A nanosheet of ordered Sn0.5Ge0.5O (ε = +2.4% along the shortest lattice translation, zero transverse strain) was studied in r2SCAN meta-GGA, where its conduction band minimum below the vacuum level equals 2.4 eV.